DFT results

Formula & System & Theory & Remark & e33 piezoelectric coefficient [C/m2] & e31 piezoelectric coefficient [C/m2] & e15 piezoelectric coefficient [C/m2] & Piezoelectric stress constant e$_{31}$,f of a clamped thin film [C/m2] \\
\hline
wurtzite GaN alloyed with Zn and Zr at 16.7% and 16.7% of the cation sites, respectively & (0001) thin film under 0% biaxial strain, one quasirandom Ga$_{32}$Zn$_8$Zr$_8$N$_{48}$ supercell, monodomain state & r²SCAN & not checked against measurements & 1.66 & -0.49 & -0.26 & -1.19 \\